crystal	symmetry	system	theory	remark	heat of formation [eV/atom]
Lu$_2$SSe$_2$	C2, monoclinic	-	DFT-PBEsol	doubtful: it relaxed to a cell whose proportions differ from the given one's by over 8%	-1.86
Sr$_2$S$_3$	P$\bar{1}$, triclinic	-	DFT-PBEsol	-	-1.66
WTaTe$_4$	Cmm2, orthorhombic	-	r²SCAN+rVV10	-	-0.22
Ag$_2$TeCl$_6$	R3, rhombohedral	R3 order with 33% unlike pairs	SCAN	doubtful: it includes the strain energy of another functional's geometry	-0.63
TiFe2Cd	P4/mmm	-	DFT-r2SCAN	doubtful	0.09
BaS6	C2/c	-	DFT-r2SCAN	-	-0.65
CH3GeNO	Pnma	-	r²SCAN+rVV10	-	-0.22
BaNbF₆	Fm-3m, no. 225	-	PET-MAD-S 1.6 (machine-learned potential)	-	-3.57